Computed values

Task: estimate the r²SCAN+rVV10 with HSE06 band edges result for BiOCl(001) [P4/nmm] on a Bi2S3(100) [Pnma] substrate.
Answer: valence band lineup (film measured from the substrate) -2.15 eV and conduction band lineup (film measured from the substrate) -0.412 eV

Q: What does r²SCAN+rVV10 with HSE06 band edges give for F-43m GaN(110) on I-42d AgInSe2(101)?
A: The valence band lineup (film measured from the substrate) is -0.810 eV and the conduction band lineup (film measured from the substrate) is 1.31 eV.

Task: estimate the r²SCAN+rVV10 result for Mo3Al2C(100) [P4132] grown on TaAs(001) [I41md].
Answer: shortest interatomic distance across the interface 2.10 Å and CPD -0.0448 eV

Q: What does r²SCAN with hybrid band edges give for amorphous Si0.8Al0.2O1.9 on GaN (remark: a learned potential made the glass; this method failed a lab check: barrier for electrons)?
A: The electron injection barrier is 3.69 eV.

Task: estimate the r²SCAN with hybrid band edges result for amorphous CaHfO3 on 4H-SiC (remark: a learned potential made the glass).
Answer: hole injection barrier 2.52 eV

Q: What does r²SCAN+rVV10 give for monolayer α-In2Se3 (tetrahedral In down) on Mo(111) (remark: the sheet didn't stay whole)?
A: The energy per unit area to separate the interface into unrelaxed slabs is 4.87 J/m^2, the monolayer–substrate separation is 1.34 Å, the work function Φ of the contact is 4.14 eV and the VL shift on addition of the two-dimensional layer is 1.30 eV.

Q: What does r²SCAN+rVV10 with HSE06 band edges give for BaSnO3(100) [Pm-3m] on a Ca4As2O(001) [I4/mmm] substrate?
A: The valence band lineup (film measured from the substrate) is -3.05 eV and the conduction band lineup (film measured from the substrate) is -2.32 eV.

Task: estimate the r²SCAN+rVV10 with HSE06 band edges result for TaN(11-20) [P-62m]/Zn2SnO4(010) [Imma] [spinel (110)] (remark: this method failed a lab check: a barrier's change between two metals on one substrate).
Answer: Schottky barrier to the conduction band 0.901 eV and Schottky barrier to the valence band 1.91 eV

Q: What does r²SCAN+rVV10 with HSE06 band edges give for Cmc21 WP2(010) on P42/mnm MgH2(100), fit 2 (remark: this method failed a lab check: a barrier's change between two metals on one substrate)?
A: The Schottky barrier to the conduction band is 0.780 eV and the Schottky barrier to the valence band is 4.10 eV.

Task: estimate the r²SCAN with HSE06 band edges result for the interface between IrRe and amorphous Al2O3 (remark: a learned potential made the glass; doubtful).
Answer: Schottky barrier to the valence band 3.60 eV

Q: What does r²SCAN+rVV10 with HSE06 band edges give for Cu2CdGeTe4(001) [I-42m] on a Ba3In2O6(001) [I4/mmm] substrate?
A: The valence band lineup (film measured from the substrate) is 1.77 eV and the conduction band lineup (film measured from the substrate) is 0.183 eV.

Task: estimate the r²SCAN+rVV10 with HSE06 band edges result for MgF2(110) [P42/mnm] on an AlInAs2(100) [P-4m2] [zincblende (110)] substrate.
Answer: valence band lineup (film measured from the substrate) -5.91 eV and conduction band lineup (film measured from the substrate) 2.32 eV

Task: estimate the r²SCAN with HSE06 band edges result for Zr3Y on amorphous ZrO2 (remark: a learned potential made the glass; doubtful).
Answer: Schottky barrier to the valence band 4.25 eV

Task: estimate the HSE06 with r²SCAN's spin-orbit shift result for Ca(OH)2 on PbI2.
Answer: theoretical energy gap of the bottom layer 2.54 eV and theoretical energy gap of the top layer 5.13 eV

Q: What does r²SCAN+rVV10 give for PbI2(0001) [P63mc] [4H polytype] grown on Al2O3(0001) [R-3c]?
A: The work of separation is 0.347 J/m^2, the shortest interatomic distance across the interface is 2.99 Å and the interfacial dipole energy is -1.22 eV.

Q: What does r²SCAN+rVV10 give for YPt2(111) [Fd-3m] grown on Nb2O5(100) [C2/c] (remark: this method failed a lab check: work of separation)?
A: The work of separation is 3.03 J/m^2.